Simulation summary

Ga$_2$Pt$_4$CrSc (P4/mmm, no. 123)
functional: DFT-r2SCAN
mean atomic volume: 15.2 A^3/atom

NiGeS$_3$ (Amm2, no. 38)
functional: r²SCAN+rVV10
mean atomic volume: 24.9 A^3/atom

Bi$_2$W$_3$O$_{16}$Te$_2$ (C2/c, no. 15)
functional: DFT-r2SCAN
mean atomic volume: 13.9 A^3/atom

Ba2ScNpO6 (Fm-3m)
functional: r²SCAN+U
mean atomic volume: 15.3 A^3/atom

Na$_2$SiS$_3$ (P2$_1$/c, no. 14)
functional: DFT-r2SCAN
mean atomic volume: 22.6 A^3/atom

IrRuSrGe$_2$ (I$\bar{4}$m2, no. 119)
functional: DFT-r2SCAN
mean atomic volume: 19.1 A^3/atom

TiTa2W (P4/mmm)
functional: DFT-r2SCAN
mean atomic volume: 17.1 A^3/atom

LaGaC (C2/m)
functional: DFT-r2SCAN
mean atomic volume: 20.5 A^3/atom

GaIn$_2$F$_5$ (I4mm, no. 107)
functional: r²SCAN+rVV10
mean atomic volume: 18.9 A^3/atom

RuCaF$_6$ (R$\bar{3}$, no. 148)
functional: DFT-r2SCAN
mean atomic volume: 15.0 A^3/atom

AgCu$_4$ (Pmmn, no. 59)
functional: DFT-r2SCAN
mean atomic volume: 12.7 A^3/atom

TiMnRh2 (P4/mmm)
functional: DFT-r2SCAN
mean atomic volume: 14.5 A^3/atom

Cu$_{14}$GeSi (Amm2, no. 38)
functional: DFT-r2SCAN
mean atomic volume: 11.8 A^3/atom

GaIrNi (C2/m, no. 12)
functional: DFT-r2SCAN
mean atomic volume: 12.9 A^3/atom

SnGaY$_2$ (P2$_1$/m, no. 11)
functional: DFT-r2SCAN
mean atomic volume: 25.7 A^3/atom

AlMg$_2$NaF$_8$ (Cmmm, no. 65)
functional: DFT-r2SCAN
mean atomic volume: 11.0 A^3/atom

TiMgCu$_2$Se$_4$ (I$\bar{4}$2m, no. 121)
functional: DFT-r2SCAN
mean atomic volume: 22.8 A^3/atom

Zn$_2$RuMn (P4/mmm, no. 123)
functional: DFT-r2SCAN
mean atomic volume: 13.7 A^3/atom

AlAuZr$_4$N$_2$ (P$\bar{6}$m2, no. 187)
functional: DFT-r2SCAN
mean atomic volume: 16.5 A^3/atom

Y2Pd3CuAl4 (P-4m2)
functional: DFT-r2SCAN
mean atomic volume: 18.2 A^3/atom

ZnPt$_6$Pd$_5$ (Immm, no. 71)
functional: DFT-r2SCAN
mean atomic volume: 14.9 A^3/atom

Pd2Cu9Au (P4/mmm)
functional: DFT-r2SCAN
mean atomic volume: 12.6 A^3/atom

InPd$_2$Er$_2$ (P4/mbm, no. 127)
functional: DFT-r2SCAN
mean atomic volume: 21.2 A^3/atom

Pu2C3-type dithorium tricarbide
functional: DFT-r2SCAN
mean atomic volume: 15.7 A^3/atom